DFT results

Ti3RuCoCu [I4/mmm], -1.5% biaxial strain in the (001) plane
functional: PBEsol
magnetization M: 0.07 μ_B/atom

Ba2UCuO6 [I4/mmm]
functional: MS1
magnetization M: 0.10 μ_B/atom

ZrWCoSi2 [I-4m2]
functional: rMS-RPBEl
magnetization M: 0.36 μ_B/atom

CuNb2O6 [C2/m]
functional: r2SCAN
remark: not the ground state
magnetization M: 0.11 μ_B/atom

Co2Pt2Ni3 [C2/m], +2.4% uniaxial strain along [010], other dimensions held
functional: HSE03
magnetization M: 1.13 μ_B/atom

LaMn2SiGeC [P4mm]
functional: PBEsol
magnetization M: 0.15 μ_B/atom

TaIrCo4 [F-43m]
functional: r2SCAN
magnetization M: 1.25 μ_B/atom

Fe2PdAl2B2 [Cmmm], -1.6% biaxial strain in the (001) plane
functional: r2SCAN
magnetization M: 0.41 μ_B/atom

VPt2S2Se4 [P3m1], spins alternating (10-10) planes
functional: r2SCAN+D3(BJ)
magnetization M: 0.00 μ_B/atom

ErCuGe [P63/mmc]
functional: r2SCAN
magnetization M: 0.97 μ_B/atom

Cu3Au-type Ni3In
functional: HISS
magnetization M: 0.34 μ_B/atom

Mg2MnIBr5 [Cm], spins ferromagnetic
functional: PBEsol0
magnetization M: 0.56 μ_B/atom

Fe3Au5 [P2/m], on the lattice of Fe3Ir5
functional: HSE06
magnetization M: 0.00 μ_B/atom

MnRhAsO [Pmmn], spins parallel
functional: r2SCAN
magnetization M: 1.16 μ_B/atom

Sc2FeCo3 [R-3m], -1.6% biaxial strain in the (0001) plane
functional: HSE06
magnetization M: 0.85 μ_B/atom

Ti2AuAl [I4/mmm], on the lattice of Hf2AuAl
functional: r2SCAN
magnetization M: 0.48 μ_B/atom

BaYMn4P4 [P4/mmm], at 4.5 GPa
functional: r2SCAN
magnetization M: 0.78 μ_B/atom

Cu3InO6 [Cmmm]
functional: HSE06
magnetization M: 0.40 μ_B/atom

Mn3Pt4Ni [Cmmm], +1.2% uniaxial strain along [100]
functional: PBEsol
magnetization M: 0.00 μ_B/atom

TiMoReSe6 [P3m1]
functional: LAK
magnetization M: 0.11 μ_B/atom

antifluorite potassium hexachlororhenate [Fm-3m]
functional: vdW-DF-cx
remark: not the ground state
magnetization M: 0.33 μ_B/atom

Nb2WVSe8 [Cmmm]
functional: r2SCAN+rVV10
magnetization M: 0.13 μ_B/atom

Y2Co5P2 [P4/mmm], +3% biaxial strain in the (001) plane
functional: HSE06
magnetization M: 0.65 μ_B/atom

iron(III) iodide [P-31m]
functional: BEEF-vdW
magnetization M: 1.24 μ_B/atom

Ir2RhCo4Ni [P4/mmm]
functional: r2SCAN
magnetization M: 1.46 μ_B/atom

CoNiAl [I4mm]
functional: revTPSS
magnetization M: 0.44 μ_B/atom

SrBaTiVO6 [F-43m], on the lattice of SrBaZrVO6
functional: TPSS
magnetization M: 0.10 μ_B/atom

SrMnAl6 [P4/mmm]
functional: PBEsol+SOC
magnetization M: 0.32 μ_B/atom

Fe5CoAl2 [Pbam], on the lattice of Fe5CoGa2
functional: LDA (VWN)
magnetization M: 1.60 μ_B/atom

FeNi2Ga [P4/mmm]
functional: PBEsol
magnetization M: 0.76 μ_B/atom
measured: FeNi2Ga (orthorhombic martensite): saturation moment per atom 0.792 μB (5 K)

Pt5NiAg4 [P4/mmm]
functional: SCAN
magnetization M: 0.17 μ_B/atom

MoTiSe4 [C2/m], on the lattice of HfTiSe4
functional: r2SCAN+rVV10
magnetization M: 0.33 μ_B/atom